Simulation summary

Q: What does r²SCAN+rVV10 give for a surface Cu atom (bonded to 9 Cu, and to O of the adsorbate; 0.1 Å above the adsorbate-free surface's top heavy atom) beside intact adsorbed tBuCOOH on bare Cu(111) (coverage 1.14 per nm²)?
A: The shortest bond length Cu-Cu is 2.52 Å, the longest bond length Cu-Cu is 2.56 Å and the bond length Cu-O (to the adsorbate) is 2.07 Å.